Simulation summary

We ran ωB97M-V/SMD//B3LYP-D4 on the aqueous cleavage of the Si-O bond of SiF-O at a bridgehead of the cage Si(OSiH2O)3SiH (a cluster model of SiO2) by H3PO4 (3 further explicit waters, etchant at 1 mol/L, associative path) (remark: this method missed its lab check) and found that its gas-phase electronic term ΔE‡_gas of the Gibbs energy of activation at 25 °C is -60.6 kJ/mol, its continuum solvation term of the activation Gibbs energy ΔG‡ at 25 °C is 51.4 kJ/mol, its vibrational zero-point term in the activation Gibbs energy at T = 25 °C is 4.0 kJ/mol, its thermal enthalpy term in the activation free energy at 25 °C is -5.4 kJ/mol and its activation entropy term −TΔS‡ at 25 °C is 71.9 kJ/mol.
When a supported Zn_4 cluster on bare InP(110) (unreacted with the surface) is calculated with GGA-PBEsol (remark: the same calculation in r2SCAN+rVV10 missed its lab check; the heaped form may be barely stable, or a saddle; the flat form isn't level), the energy of the non-flat (heaped or upright) geometry referenced to the flat-lying geometry is 0.60 eV.
We ran RPBE//r²SCAN+rVV10 on a neutral Te atom on Si's site in clean Si(001)-2×1 with its top two layers of Ge (2.36 nm² cell) (remark: r2SCAN+rVV10 missed its lab check; may include the trapping of the dopant's carrier) and found that its ΔE_seg (L9 → L3, trough site between dimer rows), <0 favourable is -0.95 eV and its E_seg(9→6), negative = favourable is -0.16 eV.
We ran HSE06-D3(BJ) on r²SCAN+rVV10 geometries on one Ar atom on free-standing monolayer 1H-MoS2 with a hole of one ring (three Mo and three S columns) (in its physisorption well) and found that its magnitude of the largest atomic moment opposing the main one, in its PAW sphere is 0.58 μ_B, its largest on-site moment in the PAW sphere, magnitude is 0.58 μ_B and its theoretical E_gap(Γ) for a sheet supercell of 72 atoms is 0.89 eV.